At the r2SCAN+rVV10 level, a free-standing (0001) film of 4 cation layers cut from hexagonal (P-3m1) La2O3 (indexed on a 3.9 × 3.9 × 6.1 Å cell, 2×2 cell, with 5 H2O taken up on each face per 53 Å² cell) (remark: not checked against measurements; the film left that phase as it relaxed, and what it became depends on the search; the phase may yet survive in DFT) shows an average bond length d$_{avg}$ between surface H$_2$O and its 1 coordinating cation of 2.72 Å and a mean net Bader charge of H$_2$O attached to 1 cation at the surface of -0.06 e.
According to r2SCAN+rVV10, a slab model of the orthorhombic Pca21 ZrO$_2$ (011) surface (free-standing, 6 cation layers) (polar axis c, with 3 H2O taken up on each face and 1 × (H⁺ taken off on the positive face and H⁺ added on the negative face) per 38 Å² cell) (remark: not checked against measurements) has an average length of the bond from H$_2$O to its 1 coordinating metal ion at the positive polar termination of 2.20 Å and an average net Bader charge of 1-fold cation-coordinated H$_2$O at the positive polar surface of 0.00 e.
At the r2SCAN+rVV10 level, a free-standing (112) film of 8 cation layers cut from tetragonal (P42/nmc) Hf0.5Zr0.5O2 (indexed on a 3.6 × 3.6 × 5.2 Å cell, Hf and Zr in alternate planes, with 4 H2O taken up on each face per 37 Å² cell) (remark: not checked against measurements; it may have no barrier to the lower form; only metastable) shows an average bond length d$_{avg}$ between surface H$_2$O and its 1 coordinating cation of 2.39 Å and a mean net Bader charge of H$_2$O attached to 1 cation at the surface of -0.03 e.
According to r2SCAN+rVV10, a slab model of the orthorhombic Pca21 HfO$_2$ (100) surface (free-standing, 8 cation layers) (polar axis c, with 2 H2O taken up on each face per 25 Å² cell) (remark: not checked against measurements) has an average bond length d$_{avg}$ between surface H$_2$O and its 1 coordinating cation of 2.30 Å and a mean net Bader charge of H$_2$O attached to 1 cation at the surface of 0.02 e.
At the r2SCAN+rVV10 level, a free-standing rutile (P42/mnm) TiO$_2$(001) slab with 10 cation layers (2×2 cell, with 8 H2O taken up on each face per 84 Å² cell) (remark: not checked against measurements) shows an average bond length d$_{avg}$ between surface H$_2$O and its 1 coordinating cation of 2.19 Å and a mean net Bader charge of H$_2$O attached to 1 cation at the surface of 0.01 e.
At the r2SCAN+rVV10 level, c-CeO$_2$(110) (fluorite, Fm-3m, free-standing slab, 8 cation layers) (with 2 H2O taken up on each face per 42 Å² cell) (remark: not checked against measurements) shows an average bond length d$_{avg}$ between surface H$_2$O and its 1 coordinating cation of 2.55 Å and a mean net Bader charge of H$_2$O attached to 1 cation at the surface of -0.01 e.